Simulation summary

At the r²SCAN level, BaAuScS3 in #11 shows an average net Bader charge per Ba atom of 1.49 e, an average net Bader charge per Au atom of -0.01 e, an average net Bader charge per Sc atom of 1.87 e and an average net Bader charge per S atom of -1.12 e.

At the r²SCAN level, LaFe2B2 in #139 shows an average net Bader charge per La atom of 1.53 e, an average net Bader charge per Fe atom of 0.15 e and an average net Bader charge per B atom of -0.92 e.

At the r²SCAN level, Mg2NiRh2PdZn2 in #115 shows an average net Bader charge per Mg atom of 1.59 e, an average net Bader charge per Ni atom of -0.56 e, an average net Bader charge per Rh atom of -1.10 e, an average net Bader charge per Pd atom of -0.89 e and an average net Bader charge per Zn atom of 0.24 e.

At the r²SCAN level, SrAu4Sn6 in #121 shows an average net Bader charge per Sr atom of 1.46 e, an average net Bader charge per Au atom of -0.98 e and an average net Bader charge per Sn atom of 0.41 e.